{"compound": "monoclinic La₃Ru₂Al₃", "space_group": "No. 12", "method": "PET-OMat-S (machine-learned potential)", "remark": "without LO-TO splitting", "highest optical phonon frequency at Γ [1/cm]": 329}